Relaxed structures from a DFT study of an O vacancy holding one H in amorphous In-Ta oxide (In:Ta = 5:1)

They can include metastable forms and reference structures, such as a clean host or a free molecule. Learned potentials proposed many of the starting structures, and made any amorphous part.

A periodic cell (HIn50O99Ta10, charge +1), relaxed in HSE06:
160
Lattice="12.7483 0 0 0 12.7483 0 0 0 12.7483" pbc="T T T"
In 6.362 11.179 0.223
O 0.018 0.801 0.392
O 4.874 6.541 0.466
O 7.931 6.697 0.476
O 0.249 9.416 0.534
O 4.128 10.778 0.466
In 4.403 8.711 0.565
O 1.712 2.807 0.684
In 8.499 8.753 0.778
H 1.961 3.739 0.921
In 0.068 11.528 0.928
Ta 12.294 2.404 1.371
O 10.766 11.55 1.379
O 4.648 2.635 1.525
O 2.476 5.121 1.495
O 8.074 10.75 1.513
O 2.765 7.89 1.598
O 10.507 8.096 1.563
O 3.346 0.133 1.678
In 4.684 4.703 1.767
In 11.286 6.035 1.789
In 5.954 1.102 2.022
In 8.901 3.117 2.031
O 12.61 4.279 2.07
O 8.023 1.212 2.162
O 10.732 2.063 2.246
O 1.68 10.881 2.174
O 6.925 4.168 2.291
O 5.661 11.791 2.27
In 2.837 1.968 2.448
In 1.065 8.776 2.498
O 9.501 5.293 2.572
In 7.408 6.277 2.585
O 0.347 6.751 2.554
O 4.875 9.418 2.561
Ta 3.608 11.104 2.556
In 9.249 12.345 2.588
O 0.691 1.667 2.898
O 7.987 8.366 2.905
Ta 1.432 5.071 3.109
O 5.337 6.213 3.167
In 6.754 10.187 3.299
O 3.198 3.901 3.39
In 3.909 7.649 3.46
In 10.073 8.841 3.459
O 2.735 9.388 3.904
O 10.03 10.812 3.926
O 5.875 1.622 4.171
O 2.271 6.376 4.179
O 12.174 8.925 4.165
O 8.901 3.227 4.322
In 6.77 3.511 4.279
O 7.739 11.724 4.33
O 3.874 11.765 4.275
O 11.696 5.662 4.507
O 1.09 3.768 4.584
O 2.576 1.463 4.666
In 9.57 5.33 4.724
O 7.521 5.661 4.749
O 0.227 12.237 4.697
Ta 0.536 1.256 4.834
O 9.622 0.58 4.918
O 10.065 7.465 5.088
O 5.802 9.679 5.114
O 11.595 2.208 5.245
In 3.256 3.424 5.446
In 6.741 0.327 5.538
Ta 12.166 7.338 5.464
O 5.32 4.157 5.593
O 4.291 7.546 5.725
In 3.819 9.893 5.651
Ta 9.439 11.39 5.691
In 0.212 10.41 5.777
Ta 9.646 2.174 5.878
In 12.322 4.132 5.893
O 1.051 8.347 5.926
In 5.908 6.208 6.003
In 3.471 0.189 6.091
O 8.648 9.706 6.192
In 2.45 6.773 6.29
O 10.186 4.16 6.447
O 2.26 11.122 6.395
O 7.637 2.229 6.482
O 11.066 11.202 6.483
O 0.387 5.983 6.551
O 0.987 1.37 6.707
O 5.338 12.082 6.722
O 2.758 4.817 6.837
In 6.65 9.585 6.926
O 8.242 12.3 6.945
O 4.09 2.072 7.008
O 11.459 7.817 7.136
O 7.136 7.59 7.168
In 9.383 7.996 7.165
In 5.943 3.133 7.421
O 10.18 1.572 7.622
O 4.624 9.77 7.941
O 0.128 9.944 7.913
O 12.441 3.666 7.967
O 5.953 5.167 7.956
O 9.22 6.235 8.26
In 12.366 1.602 8.361
In 1.369 4.973 8.445
In 1.721 11.306 8.42
O 3.458 12.538 8.45
In 10.707 4.875 8.547
O 2.207 7.114 8.465
In 0.254 7.975 8.684
In 8.66 0.462 8.782
Ta 5.243 11.582 8.819
O 9.743 9.235 8.918
O 6.987 10.429 8.854
In 3.318 1.835 9.034
In 7.277 6.441 8.972
O 0.025 12.361 8.991
O 6.435 0.301 9.11
O 2.896 3.899 9.322
O 12.403 5.993 9.328
In 11.443 10.673 9.343
In 3.703 8.348 9.433
O 5.48 2.912 9.461
O 2.287 9.798 9.621
O 9.587 11.603 9.727
O 1.311 1.779 9.909
In 4.717 4.845 9.947
O 5.127 6.942 9.919
Ta 8.386 9.824 10.116
O 11.261 1.601 10.238
O 8.309 1.896 10.292
O 7.607 8.12 10.31
O 10.132 4.232 10.417
O 12.415 8.959 10.444
O 4.727 11.42 10.542
In 6.209 1.526 10.847
O 7.134 5.37 10.795
In 0.182 0.381 11.056
O 3.788 1.597 11.106
In 2.091 3.308 11.314
Ta 9.927 2.336 11.405
In 12.48 5.049 11.382
O 11.789 11.407 11.444
In 1.49 9.653 11.529
O 7.853 11.124 11.468
O 3.164 8.305 11.591
O 3.567 4.798 11.704
In 6.315 7.05 11.802
O 9.674 9.309 11.808
In 8.945 5.328 11.883
O 1.69 11.752 11.866
O 0.596 6.836 12.156
In 9.868 11.575 12.209
In 3.612 12.578 12.206
In 11.566 8.202 12.25
O 9.665 0.859 12.429
O 10.836 6.127 12.412
O 11.511 3.129 12.531
O 5.878 0.459 12.579
In 2.585 6.473 12.613
O 8.848 3.454 12.714
O 6.41 9.009 12.735
